DFT results

In4Sb3Te (space group P-43m)
functional: r²SCAN+rVV10
heat of formation: -0.16 eV/atom

orthorhombic SiS₂
functional: vdW-DF-cx
heat of formation: -0.66 eV/atom
experimental value: formation enthalpy -250.6 kJ/mol, or -0.8658 eV/atom (298 K)

Ti20Al12N13 (space group P3m1)
functional: r2SCAN
heat of formation: -1.33 eV/atom

AsSeI (space group Pnma, no. 62)
functional: rev-vdW-DF2
heat of formation: -0.17 eV/atom

Cu2CdGeS4 (space group P-42c)
functional: r2SCAN
heat of formation: -0.51 eV/atom

InYSb₂O₈ (space group P2, no. 3)
functional: r2SCAN
heat of formation: -2.15 eV/atom

SnGa₂S₅ (space group Imm2, no. 44)
functional: r2SCAN
heat of formation: -0.65 eV/atom

PaAlO₄ (space group I4₁/amd, no. 141)
functional: r2SCAN
heat of formation: -3.61 eV/atom